Computed values

Q: What does r2SCAN give for BaSr₂IrO₅ (Immm)?
A: The quadrupole coupling size (Sr) is 28.6 MHz and the highest NQR line (Sr) is 4.61 MHz.

Task: estimate the r²SCAN+U+rVV10 result for GaCrF3 (P-1).
Answer: volume 14.9 Å³ per atom

Task: estimate the r2SCAN result for Zn₅Al₇ (Pmm2).
Answer: mean Bader charge (Zn) -0.40 e and mean Bader charge (Al) 0.29 e

Q: What does r²SCAN+rVV10 give for Na4La3NpTe8 (R-3m)?
A: The formation energy is -1.57 eV per atom.

Task: estimate the r²SCAN+SOC result for C₁₁H₁₀O₂ (P1̄).
Answer: valence spin splitting 0.00 meV, valence spin splitting coefficient α 0.00 eV Å, conduction spin splitting 0.00 meV and conduction spin splitting coefficient α 0.00 eV Å

Q: What does r2SCAN give for Ti₃PN₂ (P6₃/mmc)?
A: The colour CIELAB (L*) is 86, the colour CIELAB (a*) is 2, the colour CIELAB (b*) is 10 and the colour CIELAB (C*) is 10.

Q: What does r²SCAN+rVV10 give for KCdP (P4/nmm)?
A: The formation energy is -0.48 eV per atom.

Task: estimate the r2SCAN result for CdBeS₂ (P4̄m2).
Answer: formation energy -0.92 eV per atom

Task: estimate the r²SCAN+rVV10 result for Rb4Ce3NpS8 (R-3m).
Answer: electron mass (in the ab plane) 0.86 m_e and electron mass (along c) 0.88 m_e

Q: What does r²SCAN+rVV10 give for K₂YGaCl₆ (R3)?
A: The mean electron effective mass is 1.40 electron masses.

Q: What does r2SCAN give for Ti₂Pd₉Sb (P4/mmm)?
A: The wavelength (dip in reflectance) is 470 nm and the reflectance (dip in reflectance) is 60 %.

Task: estimate the r2SCAN result for Hf3Fe2Au (P4/mmm).
Answer: states at Fermi level with spin-orbit coupling 0.57 per eV per atom